First-principles data

A-type Eu2O3 (P-3m1)
functional: TM
magnetic moment per atom: 2.40 μB/atom

Al2Ir3Mn (P-3m1, trigonal), external pressure of 10 GPa
functional: PBEsol+SOC
magnetic moment per atom: 0.66 μB/atom

Nb4Zn3 (P6/mmm, hexagonal)
functional: r2SCAN meta-GGA
elastic stiffness c33: 318.7 GPa
elastic stiffness c44: 90.57 GPa
VRH Poisson's ratio: 0.243
polycrystalline longitudinal elastic wave velocity vl: 6.042 km/s
transverse sound velocity vt of the polycrystalline aggregate: 3.522 km/s
Debye temperature ΘD from the average sound velocity: 461.0 K

Cu8Ga (I4/mmm)
functional: GFN1-xTB (tight binding)
atomic volume: 14.5 Å³ per atom